First-principles data

formula	symmetry	system	functional	result
FeCoIrZn	F-43m	193Ir Mössbauer spectrum	r2SCAN	iridium isomer shift referenced to metallic iridium 0.07 mm/s; Ir quadrupole splitting 0.00 mm/s
ZnIrMgSi	P-3m1, #164	193Ir Mössbauer effect	r2SCAN	iridium isomer shift referenced to metallic iridium 0.70 mm/s
Fe4Ni15Ir	P4/mmm	193Ir Mössbauer spectrum	r2SCAN	iridium isomer shift referenced to metallic iridium 0.77 mm/s
PtIrLaGe2	P4/nmm, #129	193Ir Mössbauer effect	r2SCAN	iridium isomer shift referenced to metallic iridium -0.58 mm/s